DFT results

1. BaSrHfZrO6 (No. 129): PBE (remark: doubtful: it includes the strain energy of another functional's geometry) energy of mixing from BaSrHf2O6 and BaSrZr2O6 in the P4/mmm structure -0.291 meV/atom
2. Ba2Sr2HfZr3O12 (No. 99): PBEsol (remark: doubtful: the cell and its end members may not have kept one structure) energy of mixing from BaSrHf2O6 and BaSrZr2O6 in the P4/mmm structure 0.159 meV/atom